crystal, space group, case, theory, EA [eV]
BiInO4, P2/c, "(010) surface plane, terminated by 2 O, with In beneath, from the bulk band edges", r2SCAN, 7.48